Computed values

When ordered W0.25Mo0.75Se2 (space group Pmm2) (+1.5% (010) biaxial strain, out-of-plane dimension fixed) is calculated with GFN1-xTB (tight binding) (remark: doubtful: it relaxed to a cell whose proportions differ from the given one's by over 8%), the me* is 0.99 m₀.